First-principles data

HSE06 predicts that Zn(OH)2 (space group P212121) has a theoretical band gap of 4.99 eV.
HSE06 predicts that BaHf(BO3)2 (space group R-3) has a theoretical band gap of 6.59 eV.
HSE06 gives Cs2NaLaBr6 (cesium sodium lanthanum bromide) (space group I4/m) a theoretical band gap of 5.64 eV.
HSE06 gives Rb2AgSbCl6 (space group P21/c) a theoretical band gap of 3.84 eV.